Simulation summary

compound & system & method & remark & infrared intensity per cell for polarization perpendicular to the surface [km/mol] \\
\hline
(101) surface of α-cristobalite SiO$_2$ with 4.9 Q³ silanols/nm² & band of the O-H stretch of weakly hydrogen-bonded OH bonded to Si (one mode per cell) at the reacting site after the step O-H* + Hf(MeCp)2Me(OMe) → O-Hf(MeCp)Me(OMe)* + MeCpH, computational cell 1.6 nm² in area & rev-vdW-DF2 & not checked against measurements; the product may have lower forms & 0.1 \\